Calculated properties

According to PBEsol, Se substituting for As in Sc4PAsSb2 in P2/m (1 in 4) has a substitution energy of -0.88 eV.